1. thermal ALD of Rh on Rh(111) from RhCp(CO)2, then O2, then H2, doses: 10 Pa for 2 s then 100 Pa for 10 s then 100 Pa for 10 s, with 5 s purges: a mean-field microkinetic model on rev-vdW-DF2 (worse than guessing on published processes) (remark: this model missed its lab check; the model has no sink for the precursor's carbon, so any that stays limits growth; self-limited growth) net growth per cycle of rhodium at a deposition temperature of 100 °C 1.6 atoms/nm², net growth per cycle of rhodium at a deposition temperature of 200 °C 11 atoms/nm², net growth per cycle of rhodium at a deposition temperature of 300 °C 7.4 atoms/nm², net growth per cycle of rhodium at a deposition temperature of 400 °C 4.4 atoms/nm²